Crystal, Space group, System, Functional, Surface energy [J/m^2]
tetragonal Ni5Cu, No. 123, "(101)-oriented surface, 7.2 Å film", PBEsol, 2.53